[HSE12s] tetragonal Ca2PtPd3Al4 (P-4m2), neutral Ca-on-Al antisite defect (site 3 of 3), 40-atom host supercell: density of states N(E) averaged over approximately E_F ± 0.4 eV = 0.372 states/eV per atom
[HSE06] orthorhombic In7GeN6As2 (Pmm2), well-separated dopants: density of states N(E) averaged over approximately E_F ± 0.4 eV = 0.096 states/eV per atom
[HSE06] rhombohedral FeCo3Si4 (R3), As substituting for Si (next to 6 Co, 1 Fe and 6 Si), site fraction 1/16: density of states N(E) averaged over approximately E_F ± 0.4 eV = 0.102 states/eV per atom, spin polarization P close to the Fermi level = 97.84 %, total magnetic moment per cell = 13 Bohr magnetons, maximum local spin moment = 1.292 Bohr magnetons
[r2SCAN] tetragonal VO (P4/nmm): density of states N(E) averaged over approximately E_F ± 0.4 eV = 0.675 states/eV per atom
[optPBE-vdW] tetragonal Sc4RuAg (P4/mmm), neutral Ag-on-Sc antisite defect (next to 4 Ag and 9 Sc), 24-atom host supercell: density of states N(E) averaged over approximately E_F ± 0.4 eV = 1.071 states/eV per atom
[PBEsol] hexagonal Hf4ZnInN2 (P-6m2), neutral In-on-Zn antisite defect, 32-atom host supercell: density of states N(E) averaged over approximately E_F ± 0.4 eV = 0.324 states/eV per atom
[r²SCAN-L] tetragonal V6CrMo3Al2 (I4mm): density of states N(E) averaged over approximately E_F ± 0.4 eV = 0.875 states/eV per atom
[HSE06] trigonal ordered CaCu2Si0.5Ge0.5 (P-3m1): density of states N(E) averaged over approximately E_F ± 0.4 eV = 0.276 states/eV per atom
[r2SCAN] tetragonal Y4RuPt3 (P4/mmm): density of states N(E) averaged over approximately E_F ± 0.4 eV = 0.416 states/eV per atom
[TM] WAs2 (C2/m): density of states N(E) averaged over approximately E_F ± 0.4 eV = 0.402 states/eV per atom
[N12] orthorhombic ordered Hf0.25Zr0.75Co (Pmmm): density of states N(E) averaged over approximately E_F ± 0.4 eV = 1.136 states/eV per atom
[HSE06] Ca2Pt3Cu (R-3m): density of states N(E) averaged over approximately E_F ± 0.4 eV = 0.385 states/eV per atom, Voigt–Reuss–Hill shear modulus = 50.95 GPa, isotropic Young's modulus in the Voigt–Reuss–Hill (VRH) scheme = 133.9 GPa, elastic tensor component C11 = 209.3 GPa, elastic tensor component C12 = 94.63 GPa, elastic tensor component C13 = 69.13 GPa